Simulation summary

CrRuSbO7 (P2/c) by r²SCAN+U+rVV10 (remark: the magnetic order is undecided) -> site magnetic moment (max.) 2.01 Bohr magnetons, Js 0.22 T, absolute value of the spin polarization at EF 79 %, energetic preference for ferromagnetism over the lowest-lying alternative ordering -46 meV per magnetic atom
Sn4C (Cmcm) by r2SCAN -> site magnetic moment (max.) 0.19 Bohr magnetons, Js 0.00 T, absolute value of the spin polarization at EF 0.00 %, energetic preference for ferromagnetism over the lowest-lying alternative ordering -6 meV per magnetic atom
Ti2GeO2 (P1) by r2SCAN (remark: the magnetic order is undecided) -> site magnetic moment (max.) 0.59 Bohr magnetons, Js 0.01 T, absolute value of the spin polarization at EF 6 %, energetic preference for ferromagnetism over the lowest-lying alternative ordering 0.0 meV per magnetic atom
Ba4Zn3Fe2Si3O16 (P2_1) by r2SCAN -> site magnetic moment (max.) 3.48 Bohr magnetons, Js 0.00 T, energetic preference for ferromagnetism over the lowest-lying alternative ordering -391 meV per magnetic atom
Ba4Sm4Zn4Mn2Fe2O21 (P-4m2) by r²SCANh (remark: 4f moments left out) -> site magnetic moment (max.) 3.69 Bohr magnetons, Js 0.00 T, energetic preference for ferromagnetism over the lowest-lying alternative ordering -16 meV per magnetic atom
Al8Cr3O15 (P2/m) by r²SCAN+U -> site magnetic moment (max.) 2.83 Bohr magnetons, Js 0.00 T, energetic preference for ferromagnetism over the lowest-lying alternative ordering -362 meV per magnetic atom
Ba3RhSe5 (P2_1) by r2SCAN -> site magnetic moment (max.) 0.05 Bohr magnetons, Js 0.00 T, absolute value of the spin polarization at EF 3 %
Ti3Mn8Sn5 (Pm-3m) by r2SCAN -> site magnetic moment (max.) 3.62 Bohr magnetons, Js 1.00 T, absolute value of the spin polarization at EF 1 %